transition-state theory on rev-vdW-DF2//r2SCAN+rVV10 run on α-cristobalite SiO2(101) with single silanols (one OH per surface Si) at 4.9 per nm², reaction O-H* + SbBr3 → O-SbBr2* + HBr (first ligand exchange), 1.63 nm² simulation cell (remark: r2SCAN+rVV10 missed its lab check on barriers; a higher saddle may lie on the way; the products lie above the transition state) finished: log10 of the rate constant in s⁻¹ from the adsorbed state at 300 °C = 6.6, log10 of the rate constant in s⁻¹ from the adsorbed state at 400 °C = 7.5